{"compound": "ordered In₀.₃₇₅Al₀.₆₂₅N", "space_group": "Cm", "system": "neutral N vacancy defect (Vac_N) (site 1 of 8), 48-atom cell, from the pure elements", "method": "optPBE-vdW", "remark": "doubtful: it includes the strain energy of another functional's geometry", "ΔE_f [eV]": 2.83}
{"compound": "Au8Ga2Sb", "space_group": "C2/m", "method": "PBEsol", "minimum optical phonon frequency ω_min at the Γ point (imaginary modes negative) [cm^-1]": 27.06}
{"compound": "Rh₄RuV₃", "space_group": "Amm2", "system": "neutral Ru vacancy defect (Va_Ru), 32-atom cell, from the pure elements", "method": "PET-OMat-S (machine-learned potential)", "ΔE_f [eV]": 1.98}
{"compound": "MgCN₂ (magnesium cyanamide)", "space_group": "Pnma", "system": "(010)-oriented surface, 8.1 Å film", "method": "PET-MAD-S 1.6 (machine-learned potential)", "specific surface energy [J m⁻²]": 0.80}
{"compound": "SiC", "space_group": "P3m1", "system": "Li substituting for Si (site 5 of 5), 1 in 35", "method": "r2SCAN", "substitutional energy [eV]": 5.49}
{"compound": "PtVS₄", "space_group": "C2/m", "system": "sheet, 1 layer", "method": "PBEsol", "average DOS within approximately ±0.2 eV of the Fermi level [states/eV per atom]": 0.269, "degree of spin polarisation around E_F [%]": 75.70, "maximum atom-resolved spin moment [Bohr magnetons]": 1.192}
{"compound": "GaNiPd", "space_group": "P4/nmm", "system": "Ag incorporated on the Pd sublattice (Ag_Pd), 1 in 8", "method": "AM05", "remark": "doubtful: it includes the strain energy of another functional's geometry", "substitutional energy [eV]": 0.78}
{"compound": "Al₅PdY", "space_group": "P4/mmm", "system": "neutral Pd-on-Al antisite (Pd_Al) (12-fold site), 28-atom cell, from the pure elements", "method": "HSE06", "remark": "doubtful: it includes the strain energy of another functional's geometry", "ΔE_f [eV]": -1.62}
{"compound": "MgAl2Se4", "space_group": "P-42m", "method": "r2SCAN+SOC", "calculated largest spacing between adjacent energy levels near the Fermi level [eV]": 2.632, "calculated E_LUMO − E_HOMO [eV]": 2.632}
{"compound": "Ba3FeTa2O9", "space_group": "P-3m1", "method": "r2SCAN", "average DOS within approximately ±0.4 eV of the Fermi level [states/eV per atom]": 0.172, "degree of spin polarisation around E_F [%]": -99.94, "maximum atom-resolved spin moment [Bohr magnetons]": 3.678}
{"compound": "InAu₂Sr", "space_group": "P6₃/mmc", "method": "r2SCAN", "average DOS within approximately ±0.2 eV of the Fermi level [states/eV per atom]": 0.439}
{"compound": "HfTl₂Br₂I₄", "space_group": "C2/m", "method": "PBEsol", "ΔE_f [eV atom⁻¹]": -1.10}
{"compound": "Ag5Al", "system": "(11-20) film, about 9 Å thick ({110} on the underlying cubic axes), with Cd for the outermost Ag", "method": "HISS", "average DOS within approximately ±0.2 eV of the Fermi level [states/eV per atom]": 0.278}
{"compound": "CoY₃Te", "space_group": "P2₁/m", "method": "PET-OMat-S (machine-learned potential)", "minimum optical phonon frequency ω_min at the Γ point (imaginary modes negative) [cm^-1]": 64.97}
{"compound": "ZnAgAuPt", "space_group": "P4mm", "method": "optB88-vdW", "average DOS within approximately ±0.2 eV of the Fermi level [states/eV per atom]": 0.261, "avg. Fermi velocity v_F [10⁵ m/s]": 10.37}
{"compound": "Cu2HgGeSe2Te2", "space_group": "C2", "system": "Cl substituting for Te, 1 in 8", "method": "r2SCAN+SOC", "remark": "doubtful: it includes the strain energy of another functional's geometry", "substitutional energy [eV]": -0.14}